crystal & space group & system & method & remark & result \\
\hline
amorphous In-Ga-Zn oxide (In:Ga:Zn = 1:3:2) & - & Zn atom (bonded to 4 O; 3.45 Å from the defect) at interstitial H (charge -1; as a hydroxyl; nearest metals Ga at 2.4 Å, In at 2.7 Å, In at 2.8 Å, Ga at 3.1 Å and Zn at 3.4 Å) & r²SCAN & such values missed their lab check; a learned potential made the glass; metals trap two of the electrons, and in HSE06 such forms are almost never as stable as charge +1 & quadrupole coupling C_Q of ⁶⁷Zn 17.1 MHz; field-gradient asymmetry η 0.45 \\
bixbyite In$_{2}$O$_{3}$ & - & beryllium-on-indium substitution, on In bonded to 6 O at 2.19 Å on average, magnetization 1 μB per cell at charge 0 and 0 μB per cell at charge -1 & DD-r²SCAN & the same atoms are lower as another defect; the host also self-traps holes; from an extrapolated curve; such barriers missed their lab check, and real ones can be far lower & classical capture barrier from the configuration-coordinate curves (hole capture at charge -1) 0.11 eV \\
amorphous-phase InGaZnO$_{4}$ & - & Zn atom (bonded to 5 O; 3.31 Å from the defect) at an O vacancy (charge +2; the missing O was bonded to 1 In, 1 Ga and 1 Zn; nearest metals Zn at 2.0 Å, Ga at 2.3 Å, In at 2.5 Å, Ga at 3.1 Å and Ga at 3.3 Å) & r²SCAN & such values missed their lab check; a learned potential made the glass & quadrupole coupling C_Q of ⁶⁷Zn -21.5 MHz; field-gradient asymmetry η 0.27 \\
the gas-phase oxygen transfer Rh(acac)(CO) + N2O → RhO(acac)(CO) + N2 & - & acac: acetylacetonate & ωB97X-D3(BJ) & - & Rh-O distance (new bond in the first product) 1.75 Å; Rh-O Mayer bond order (new bond in the first product) 1.55; Hirshfeld charge on the Rh in the first product 0.39 e \\
SiHCl3 adsorbed on Co(0001) & - & - & rev-vdW-DF2 & some starts fell apart, so it may be short-lived & Cl-Si bond length within the adsorbate 2.05 Å; Si-H bond length within the adsorbate 1.48 Å \\
O vacancy that has trapped two H in amorphous In–Zn oxide of composition In:Zn = 1:2 & - & site-averaged value & r²SCAN & a learned potential made the glass; not checked against measurements & lowest single-hop barrier (charge 0, H moves among the metals) 0.67 eV \\
TiSi2 & Fddd & Ga migration by the vacancy mechanism, on Si's site, paired with a vacancy of Si, axes a < b < c & r²SCAN & - & Bader charge of Ga (at the transition state) -0.43 e; magnetic moment of Ga (at the transition state) 0.0 μB; relaxation volume (at the transition state) 6.4 Å³; shortest Ga-Si distance (at the transition state) 2.53 Å; shortest Ga-Ti distance (at the transition state) 2.56 Å \\
amorphous WO3 with 4.1 OH per nm² (a model of tungsten's native oxide) & - & full inhibitor layer of ethanol (bound by EtOH + OH* → C2H5O* + H2O), 1.46 nm² cell, 3.4 molecules per nm² & ωB97M-V//r²SCAN+rVV10 & r2SCAN+rVV10 missed its lab check on layers' densities and losses; another form might fill its gaps; one patch of a glass that a learned potential made; this layer may not form & mean reaction energy per molecule -0.25 eV; reaction energy of putting back the most weakly held molecule -0.05 eV \\
CH$_{3}$-terminated amorphous SiO$_{2}$ (4.1 Si-CH$_{3}$ nm⁻²) & - & surface O atom (bonded to 2 Si; 2.8 Å below the adsorbate-free surface's top heavy atom) beside reacted hexafluorobutadiene (split into C5H3F5 (with CH3 from the slab, with no bond to the surface) and F (on Si)), surface coverage 0.69 nm⁻² & r²SCAN on r²SCAN+rVV10 geometries & one small patch, and a learned potential made the glass; other products may be lower & Bader charge of O (ground state) -1.63 e; Bader charge of O (with the core hole, counting its charge) -0.90 e \\
Ru(0001) (bare) against a-Si$_{3}$N$_{4}$ terminated by NH$_{2}$ at 4.3 per nm² and NH at 4.3 per nm² & - & initial uptake of tetrakis(dimethylamido)titanium after the inhibitor aniline (100 Pa; a layer with a one-molecule gap in each cell wherever it stays), precursor supplied at 10 Pa & transition-state theory on rev-vdW-DF2//r²SCAN+rVV10 (no better than guessing on published processes) & this method missed its lab check on sticking probabilities; first steps on ideal surfaces, not a film's selectivity; one patch of a glass that a learned potential made; the slab has a lower form; this approach missed its lab check on selectivity; uptake on Ru(0001) may be too high & log10 of the uptake rate on Ru(0001) over that on Si3N4 (150 °C) 4.9; log10 of the uptake rate on Ru(0001) over that on Si3N4 (250 °C) 5.5; log10 of the uptake rate on Ru(0001) over that on Si3N4 (350 °C) 5.9 \\
Ce1 O2 & No. 225 & fluorite structure, (001)[110] shear, other stress components relaxed & GGA-PBEsol & not checked against measurements; in r2SCAN an instability sets in before the peak & engineering shear strain at the peak stress 28 % \\
Ir & Fm-3m & free-standing 4.04 nm thick (100) film, 21 atomic layers, 300 K, current along [001] & PBEsol on rescaled r²SCAN geometries & not checked against measurements; a lower magnetic state may have been missed & ballistic conductance per width 92.4 G₀/nm; ballistic conductance per cross-sectional area 1.78 ×10¹⁵ S/m²; ratio to the bulk's ballistic conductance per area 0.864; ratio to the bulk's conductivity (at the same constant relaxation time) 0.731 \\
Ge & - & substitutional indium, 1×10²⁰ cm⁻³ of defects in the -1 charge state, neglecting phonon-carrier scattering & HSE06 (partly with r²SCAN force constants) + T-matrix and Boltzmann transport & the same calculation in r2SCAN missed its lab check on dopants that give free carriers & lattice thermal conductivity at 300 K (free paths limited by boundaries to 20 nm) 7.30 W/(m K); lattice thermal conductivity at 300 K (free paths limited by boundaries to 100 nm) 14.6 W/(m K); lattice thermal conductivity at 300 K (free paths limited by boundaries to 1000 nm) 25.8 W/(m K) \\
Si-for-Co substitution at the B20 CoSi(001)//O-terminated α-quartz SiO$_{2}$(0001) coincidence interface & - & 1.54 nm² per antisite atom, 8:7 surface unit cells, rotation angle 0°, misfit strains of 2.9% and 1.8% taken up by SiO$_{2}$ & RPBE & the same calculation in r2SCAN missed its lab check; an idealized interface, with no sites tried inside the SiO2; the partner has distorted; the host has moments that may be an artifact; the interface was relaxed in a higher electronic state; the conductor would break within itself first; the fracture surfaces are metastable; the bare oxygen-rich face may have a lower form & Rice-Wang change in the work of separation per antisite atom (negative if embrittling) (antisite atom on the CoSi fracture surface) -0.18 eV \\
wurtzite Al0.67Sc0.33N with Y on 16.7% of the cation sites & - & stress-free, one quasi-random Al24Sc16Y8N48 cell & r²SCAN+rVV10 & this method missed its lab check & electromechanical coupling kt² 26.9 % \\
Al1 Ru1 & No. 221 & step edge parallel to [001] between (110) terraces, stepped (210) surface, 6.3 Å terraces separated by unreconstructed monolayer-high steps, edge termination favored by PBEsol at the middle of the chemical potential range, least coordinated site Al with 8 neighbors, 0.5 Al atoms per period above the bulk-plus-terrace count, evaluated for the Al atom having 8 neighbors in a 3.09 Å radius & GGA-PBEsol & - & outward displacement from the bulk site (normal to the vicinal surface) -0.15 Å; mean change in its bond lengths from the bulk -2.4 % \\
Cu(P(CH3)3)Cp adsorbed on Al-terminated θ-CuAl2(001) & - & - & detailed balance with unit sticking on r²SCAN+rVV10//rev-vdW-DF2 & the same calculation in rev-vdW-DF2 missed its lab check on binding energies & log10 of the desorption rate constant in s⁻¹ (200 °C) -0.4; log10 of the desorption rate constant in s⁻¹ (300 °C) 2.7; log10 of the desorption rate constant in s⁻¹ (400 °C) 4.9 \\
a 5-atom Rh cluster on Ti(0001) & - & lowest flat-lying form & GGA-PBEsol & the program warned about an electronic state; the slab's magnetism may be an artefact & shortest Rh-Rh distance within the cluster 2.73 Å; shortest distance to a surface Ti atom 2.28 Å; net Hirshfeld spin moment on the cluster 0.0 μB; adhesion energy against the free cluster frozen in this shape (positive if bound) 28.16 eV \\
Cu interstitial in a-Ta$_{39}$Al$_{14}$N$_{47}$ & - & relaxed from the largest voids, site-averaged & PBEsol on r²SCAN geometries & not checked against measurements; a learned potential made the glass & solution energy (against bulk Cu) 1.24 eV \\
Ti(CH$_{3}$CH(CH$_{2}$)CH$_{3}$)I3* → Ti(CH$_{3}$C(CH$_{2}$)CH$_{3}$)I3* + H* on the Al-terminated Al$_{3}$Ti(110) surface & - & - & optB88-vdW//rev-vdW-DF2 & this method puts whole depositions too far uphill & reaction energy (each species adsorbed separately) 0.45 eV \\
hydroxylated monoclinic HfO$_{2}$($\bar{1}$11) (2.3 terminal + 2.3 bridging OH nm⁻²) after adsorbing 0.8 HCl nm⁻² & - & 1.31 nm² slab cell & r²SCAN+rVV10 & - & highest occupied level of the slab (relative to vacuum) -6.91 eV; lowest unoccupied level of the slab (relative to vacuum) -2.39 eV \\
hexagonal MoS$_{2}$ (2H, P63/mmc) with 12.5% Re occupancy of the Mo site (2.3×10²¹ Re atoms/cm³) & - & layered bulk crystal, periodic neutral dopants, pristine r2SCAN+rVV10 cell, no SOC & TASK on r²SCAN+rVV10 geometries & not checked against measurements & shift on doping of the lowest level into which the conduction band edge splits -0.174 eV; spectral weight of the lowest level into which the conduction band edge splits 43 %; shift on doping of the second-lowest level into which the conduction band edge splits -0.054 eV; spectral weight of the second-lowest level into which the conduction band edge splits 48 % \\
amorphous Si$_{3}$N$_{4}$, surface groups: 4.3 NH$_{2}$/nm² + 4.3 NH/nm² & - & tetrakis(dimethylamido)hafnium adsorbed on a full inhibitor layer of HCOOH (bound by HCOOH + NH2* → CHO2* + NH3; 4.3 per nm²), less one molecule per cell,, 1.16 nm² surface unit cell, gas-phase pressure of 10 Pa & transition-state theory on r²SCAN+rVV10 & not checked against measurements; one patch of a glass that a learned potential made; the slab has a lower form; with estimated vibrations & log10 of the equilibrium fractional coverage by the intact molecule, ignoring reactions (250 °C) -8.3 \\
adsorbed BF$_{2}$ on W(110) & - & - & rev-vdW-DF2 & this method missed its lab check & formation energy (against HF(g), BH3(g) and H2(g)) -3.45 eV \\